Task: estimate the r2SCAN result for CaAl2SiN4 (space group #31).
Answer: bulk modulus 179 GPa

Q: What does r2SCAN give for Li3Y(BO3)2 (space group #14)?
A: The bulk modulus is 89 GPa.

Task: estimate the r2SCAN+U result for CeBr3 (space group P63/m).
Answer: bulk modulus 29 GPa

Q: What does r2SCAN give for Zr3Au2Al (space group P4/mmm)?
A: The bulk modulus is 127 GPa.